Calculated properties

Compound; Space group; System; Functional; Result
In4GaBAs6; #1; Si_B, 1 in 4; PET-OMat-S (machine-learned potential); substitution energy -1.48 eV
Hf3NbAl8; #160; neutral Nb_Al (site 2 of 4), 48-atom cell; r²SCAN; "average outward displacement of the defect's nearest neighbors 0.002 Å; greatest distance moved by any host atom 0.039 Å"